First-principles data

1. V_O in a-InGaZnO4, mean across samples: r2SCAN + transition-state theory (remark: a learned potential made the glass; not checked against measurements) log₁₀(D / cm² s⁻¹) in charge state +2 at 100 °C -19.1, log₁₀(D / cm² s⁻¹) in charge state +2 at 200 °C -15.4, log₁₀(D / cm² s⁻¹) in charge state +2 at 300 °C -12.9, log₁₀(D / cm² s⁻¹) in charge state +2 at 400 °C -11.3
2. interstitial H in amorphous In-Ga oxide (In:Ga = 1:5), 180-atom sample no. 2: DD-PBE0 + transition-state theory with r2SCAN prefactors (remark: a learned potential made the glass; the activation energy is too high, to judge by measurements) log10 D (cm²/s) at 100 °C, EF at the CBM, with trapping in charge state -1 -28.6, log10 D (cm²/s) at 200 °C, EF at the CBM, with trapping in charge state -1 -23.0, log10 D (cm²/s) at 300 °C, EF at the CBM, with trapping in charge state -1 -19.4, log10 D (cm²/s) at 400 °C, EF at the CBM, with trapping in charge state -1 -16.8
3. oxygen vacancy in amorphous mixed Ga–Zn oxide, metal ratio Ga:Zn = 1:2, mean across samples: r2SCAN + transition-state theory (remark: a learned potential made the glass; not checked against measurements) log₁₀(D / cm² s⁻¹) in charge state +2 at 100 °C -20.5, log₁₀(D / cm² s⁻¹) in charge state +2 at 200 °C -16.4, log₁₀(D / cm² s⁻¹) in charge state +2 at 300 °C -13.7, log₁₀(D / cm² s⁻¹) in charge state +2 at 400 °C -11.8